Calculated properties

| Formula | System | Theory | Remark | N$_s$↑ − N$_s$↓ in the atom's PAW sphere [electrons] | p component of the local spin magnetization in the PAW sphere [electrons] | d-projected spin population within the atomic PAW sphere [electrons] |
|---|---|---|---|---|---|---|
| amorphous InGaZnO4 | In atom (neighbours O at 2.03, 2.08, 2.11 and 2.21 Å; nearest metal Ga at 2.95 Å; 2.33 Å from the defect) at an O vacancy (charge +1; the missing O was bonded to 1 In and 2 Ga; nearest metals Ga at 2.2 Å, In at 2.3 Å, Ga at 2.9 Å, In at 2.9 Å and Zn at 3.6 Å) | HSE06 on r2SCAN geometries | a learned potential made the glass; this form is never the stable one in HSE06 | 0.068 | 0.055 | 0.019 |
| amorphous In-Zn-O with In:Zn = 1:2 | In atom (neighbours O at 2.07, 2.09, 2.15, 2.34 and 2.36 Å; H at 2.18 Å; nearest metal Zn at 3.11 Å; 2.18 Å from the defect) at interstitial H (charge 0; as H on metal; nearest metals Zn at 1.8 Å, Zn at 2.0 Å, In at 2.2 Å, Zn at 3.1 Å and Zn at 3.1 Å) | LAK on r2SCAN geometries | a learned potential made the glass; the structure isn't a minimum in HSE06; this form is never the stable one in HSE06 | -0.006 | -0.003 | 0.006 |